r²SCAN predicts that RhAu$_{2}$Zn$_{4}$ (space group I4/mmm) has a basal-plane resistivity due to electron-phonon scattering at 300 K of 32.99 μΩ·cm, a c-axis electron-phonon resistivity at 300 K of 10.37 μΩ·cm, an EPC constant λ of 0.466 and a mean free path of electrons at 300 K of 10.49 nm.

r²SCAN predicts that YCu4Al2 (space group I4/mmm) has a basal-plane resistivity due to electron-phonon scattering at 300 K of 14.48 μΩ·cm, a c-axis electron-phonon resistivity at 300 K of 15.99 μΩ·cm, an EPC constant λ of 0.320 and a mean free path of electrons at 300 K of 9.657 nm.

r²SCAN gives Zr$_{2}$Al (space group I4/mmm) a basal-plane resistivity due to electron-phonon scattering at 300 K of 28.11 μΩ·cm, a c-axis electron-phonon resistivity at 300 K of 44.13 μΩ·cm, an EPC constant λ of 0.578 and a mean free path of electrons at 300 K of 4.082 nm. Experimentally, Zr2Al (phase not stated) has a resistivity of 80 μΩ cm (293 K).

r²SCAN predicts that TaRuAl (space group I4mm) (on the lattice of MoRuAl) has a basal-plane resistivity due to electron-phonon scattering at 300 K of 57.43 μΩ·cm, a c-axis electron-phonon resistivity at 300 K of 47.14 μΩ·cm, an EPC constant λ of 0.820 and a mean free path of electrons at 300 K of 3.288 nm.

r²SCAN predicts that ZrTaNb$_{2}$N$_{4}$ (space group P3m1) has a basal-plane resistivity due to electron-phonon scattering at 300 K of 26.72 μΩ·cm, a c-axis electron-phonon resistivity at 300 K of 104.2 μΩ·cm, an EPC constant λ of 0.272 and a mean free path of electrons at 300 K of 9.142 nm.

r²SCAN predicts that CaVB$_{4}$ (space group P6/mmm) (at the lattice parameters of CaNbB$_{4}$) has a basal-plane resistivity due to electron-phonon scattering at 300 K of 24.49 μΩ·cm, a c-axis electron-phonon resistivity at 300 K of 59.99 μΩ·cm, an EPC constant λ of 0.496 and a mean free path of electrons at 300 K of 4.604 nm.

r²SCAN predicts that LaNiSiN (space group P4/nmm) has a basal-plane resistivity due to electron-phonon scattering at 300 K of 16.74 μΩ·cm, a c-axis electron-phonon resistivity at 300 K of 43.22 μΩ·cm, an EPC constant λ of 0.333 and a mean free path of electrons at 300 K of 6.767 nm.

r²SCAN predicts that Lu2SiSe (space group R-3m) has a basal-plane resistivity due to electron-phonon scattering at 300 K of 25.49 μΩ·cm, a c-axis electron-phonon resistivity at 300 K of 32.89 μΩ·cm, an EPC constant λ of 0.136 and a mean free path of electrons at 300 K of 19.85 nm.

r²SCAN gives Ti$_{5}$Cu (space group P4/mmm) a basal-plane resistivity due to electron-phonon scattering at 300 K of 68.25 μΩ·cm, a c-axis electron-phonon resistivity at 300 K of 79.56 μΩ·cm, an EPC constant λ of 0.791 and a mean free path of electrons at 300 K of 1.986 nm.

r²SCAN predicts that Y$_{2}$PtAu (space group P4/mmm) has a basal-plane resistivity due to electron-phonon scattering at 300 K of 22.14 μΩ·cm, a c-axis electron-phonon resistivity at 300 K of 23.00 μΩ·cm, an EPC constant λ of 0.687 and a mean free path of electrons at 300 K of 4.390 nm.

r²SCAN predicts that Nb$_{5}$MoC$_{3}$N$_{3}$ (space group P3m1) has a basal-plane resistivity due to electron-phonon scattering at 300 K of 26.78 μΩ·cm, a c-axis electron-phonon resistivity at 300 K of 89.39 μΩ·cm, an EPC constant λ of 0.436 and a mean free path of electrons at 300 K of 5.139 nm.

PBEsol gives TiAl$_{2}$Si (space group I$\bar{4}$m2) (remark: doubtful) a basal-plane resistivity due to electron-phonon scattering at 300 K of 29.11 μΩ·cm, a c-axis electron-phonon resistivity at 300 K of 66.96 μΩ·cm, an EPC constant λ of 0.149 and a mean free path of electrons at 300 K of 15.15 nm.

PBEsol predicts that CaF2-type CoSi$_{2}$ (biaxially strained by +2% in the (111) plane) has a basal-plane resistivity due to electron-phonon scattering at 300 K of 10.54 μΩ·cm, a c-axis electron-phonon resistivity at 300 K of 10.31 μΩ·cm, an EPC constant λ of 0.415 and a mean free path of electrons at 300 K of 9.559 nm. In experiments on unstrained CoSi2 (Fm-3m), the resistivity is 15 μΩ cm (single crystal, 298 K, high residual resistivity from defects). In experiments on unstrained CoSi2 (fluorite, Fm-3m), the resistivity is 15 μΩ cm (298 K, approximate).

r²SCAN predicts that ordered Hf$_{0.5}$Zr$_{1.5}$TaN$_{3}$ (space group P$\bar{6}$m2) (at the lattice parameters of HfTa$_{2}$Nb$_{3}$N$_{6}$) has a basal-plane resistivity due to electron-phonon scattering at 300 K of 43.22 μΩ·cm, an EPC constant λ of 0.531 and a mean free path of electrons at 300 K of 4.712 nm.

r²SCAN predicts that ScTi5 (space group P-62m) has a basal-plane resistivity due to electron-phonon scattering at 300 K of 55.39 μΩ·cm, a c-axis electron-phonon resistivity at 300 K of 69.30 μΩ·cm, an EPC constant λ of 0.452 and a mean free path of electrons at 300 K of 2.865 nm.

r²SCAN predicts that Pd$_{2}$AuCu (space group P4/mmm) has a basal-plane resistivity due to electron-phonon scattering at 300 K of 2.909 μΩ·cm, a c-axis electron-phonon resistivity at 300 K of 3.404 μΩ·cm, an EPC constant λ of 0.134 and a mean free path of electrons at 300 K of 37.87 nm.

PBEsol predicts that Ta2Ge (space group I4/mcm) (on the lattice of Hf2Ge) has a basal-plane resistivity due to electron-phonon scattering at 300 K of 133.8 μΩ·cm, a c-axis electron-phonon resistivity at 300 K of 73.79 μΩ·cm, an EPC constant λ of 1.032 and a mean free path of electrons at 300 K of 1.685 nm. In experiments on unstrained Ta2Ge (phase not stated), the resistivity is 330 μΩ cm (298 K).

r²SCAN gives CaAuCuSi$_{2}$ (space group I$\bar{4}$m2) (at the lattice parameters of CaNiCuSi$_{2}$) a basal-plane resistivity due to electron-phonon scattering at 300 K of 9.043 μΩ·cm, a c-axis electron-phonon resistivity at 300 K of 6.240 μΩ·cm, an EPC constant λ of 0.228 and a mean free path of electrons at 300 K of 17.49 nm.

r²SCAN gives CaPdSi (space group P4/nmm) a basal-plane resistivity due to electron-phonon scattering at 300 K of 25.75 μΩ·cm, a c-axis electron-phonon resistivity at 300 K of 63.58 μΩ·cm, an EPC constant λ of 0.548 and a mean free path of electrons at 300 K of 4.665 nm.

PBEsol predicts that CuInSn (space group P4$_{2}$/mmc) (at the lattice parameters of AuInSn) has a basal-plane resistivity due to electron-phonon scattering at 300 K of 12.05 μΩ·cm, a c-axis electron-phonon resistivity at 300 K of 12.97 μΩ·cm, an EPC constant λ of 0.602 and a mean free path of electrons at 300 K of 8.498 nm.

PBEsol gives TaPdSi (space group P$\bar{6}$2m) (remark: doubtful) a basal-plane resistivity due to electron-phonon scattering at 300 K of 235.6 μΩ·cm, a c-axis electron-phonon resistivity at 300 K of 149.4 μΩ·cm, an EPC constant λ of 1.506 and a mean free path of electrons at 300 K of 1.113 nm.

r²SCAN predicts that Ti$_{2}$Ru$_{3}$RhAl$_{2}$ (space group P4/mmm) has a basal-plane resistivity due to electron-phonon scattering at 300 K of 8.328 μΩ·cm, a c-axis electron-phonon resistivity at 300 K of 10.38 μΩ·cm, an EPC constant λ of 0.151 and a mean free path of electrons at 300 K of 20.54 nm.

r²SCAN gives Ir3InAl2 (space group P4/mmm) (on the lattice of Ni3InAl2) a basal-plane resistivity due to electron-phonon scattering at 300 K of 3.921 μΩ·cm, a c-axis electron-phonon resistivity at 300 K of 5.666 μΩ·cm, an EPC constant λ of 0.280 and a mean free path of electrons at 300 K of 79.27 nm.

r²SCAN gives Nb$_{4}$VCN$_{4}$ (space group P$\bar{6}$m2) a basal-plane resistivity due to electron-phonon scattering at 300 K of 17.18 μΩ·cm, a c-axis electron-phonon resistivity at 300 K of 90.03 μΩ·cm, an EPC constant λ of 0.217 and a mean free path of electrons at 300 K of 9.472 nm.